crystal & symmetry & case & theory & remark & result \\
\hline
NbPBr & #187 & - & r2SCAN & doubtful & density of states within about 0.2 eV of the Fermi energy 0.396 states/eV per atom \\
B12PbSn & #123 & at 6 GPa & PW91 & doubtful & directionally averaged hole effective mass (harmonic mean) 0.405 mₑ \\
LiAlNbP3 & #40 & - & PET-MAD-S 1.6 (machine-learned potential) & doubtful: it relaxed to a cell whose proportions differ from the given one's by over 8% & frequency of the lowest Γ-point optical mode (negative values denote imaginary frequencies) 27.06 cm^-1 \\
La2CoNi7Zn2 & #187 & +3% (0001) biaxial strain & PBEsol & - & average volume per atom 15 Å³/atom \\